Formula	System	Theory	Remark	d_min(Be–P), q = +1 [Å]	off-center distance of the Be dopant, charge state +1 [Å]
zinc blende BP	beryllium atom occupying a boron lattice site (BeB)	HSE06	this charge state isn't settled	2.01	0.03